Task: estimate the r2SCAN+rVV10 result for a freestanding (112)-oriented tetragonal HfO<sub>2</sub> (P42/nmc) thin film with a thickness of 8 cation layers (Miller indices referred to a 3.6 × 3.6 × 5.2 Å cell, 2 H<sub>2</sub>O adsorbed per 36 Å² surface cell on each side) (remark: not checked against measurements; it may have no barrier to the lower form; only metastable).
Answer: mean cation–O bond length for 3-coordinate O at the surface 2.12 Å, average Bader charge of surface O_3c -1.31 e, mean surface M–(μ_1-OH) distance 2.04 Å, average Bader charge of surface OH bonded to 1 cation -0.68 e, average bond length of surface OH bridging 2 metal atoms 2.29 Å and average Bader charge of surface OH bonded to 2 cations -0.73 e

Task: estimate the r2SCAN+rVV10 result for a free-standing Hf<sub>0.5</sub>Zr<sub>0.5</sub>O<sub>2</sub> slab (parent phase: monoclinic P21/c, orientation: (-111), cation layers: 2) (layer-by-layer Hf/Zr alternation, 4 O per surface exchanged for F (2 F per O) in a 44 Å² cell) (remark: not checked against measurements; it may have no barrier to the lower form; only metastable).
Answer: average bond length d<sub>avg</sub> of O coordinated to 3 metal atoms at the surface with higher E<sub>vac</sub> 2.05 Å, mean Bader charge q<sub>B</sub> of oxygen with 3 cation neighbours at the face where the vacuum level is higher -1.28 e, average bond length d<sub>avg</sub> of O coordinated to 4 metal atoms at the surface with higher E<sub>vac</sub> 2.18 Å and mean Bader charge q<sub>B</sub> of oxygen with 4 cation neighbours at the face where the vacuum level is higher -1.34 e